With PW91, we obtain for LaMnZn2 (P4/mmm) (spins ferromagnetic) a DOS near EF (about ±0.4 eV) of 0.777 states/eV per atom, a spin polarization near EF of -15.00 % and a largest local magnetic moment (spin contribution) of 3.347 μ_B.
Calculations on TiTaNb4N6 (P3m1) with TPSS yield a DOS near EF (about ±0.4 eV) of 0.281 states/eV per atom.
With LDA, we obtain for pyrite-type iron ditelluride (remark: doubtful: the average over energy may be far from the value at the Fermi level itself, and can even change the other way) a DOS near EF (about ±0.4 eV) of 0.368 states/eV per atom.
Calculations on MgTc4O8 (R-3m) (on the lattice of MgMn4O8) with PBEsol yield a DOS near EF (about ±0.4 eV) of 0.461 states/eV per atom.
With r2SCAN+rVV10, we obtain for AlB3As4 (Imm2) (at 4.5 GPa) (remark: doubtful: the average over energy may be far from the value at the Fermi level itself, and can even change the other way) a DOS near EF (about ±0.4 eV) of 0.139 states/eV per atom.
Calculations on NbMoN2 (P-6) with rev-vdW-DF2 yield a DOS near EF (about ±0.4 eV) of 0.524 states/eV per atom.
Calculations on Co3Ni5B4 (Amm2) (-1% biaxial strain in the (001) plane) with PBEsol yield a DOS near EF (about ±0.4 eV) of 0.906 states/eV per atom, a spin polarization near EF of -17.94 % and a largest local magnetic moment (spin contribution) of 0.627 μ_B.
With PBEsol, we obtain for MnCoNi2 (Pmmm) (-1% uniaxial strain along [100]) a DOS near EF (about ±0.4 eV) of 1.278 states/eV per atom, a largest local magnetic moment (spin contribution) of 2.692 μ_B, an E_strained − E_unstrained of 1.040 meV/atom and a uniaxial stress (tension positive) of -3.031 GPa.